DFT results

We ran DFT (PBEsol) on NiAuRb2F6 (space group No. 225) (fixed Rb2AgNiF6 cell) and found that its mean density of states in a window of roughly ±0.2 eV centred on E_F is 0.124 states/eV per atom, its spin polarization near E_F is 90.03 % and its largest local spin magnetic moment μ_spin is 1.009 Bohr magnetons.